Computed values

Crystal	Symmetry	System	Theory	Calculated maximum bandgap in the neighbourhood of the Fermi energy [eV]	Calculated energy separation between the highest filled and lowest empty states [eV]
W3MoS6Se2	P-6m2	neutral Se-on-S antisite (site 3 of 3), 36-atom cell	HSEsol	0.740	0.740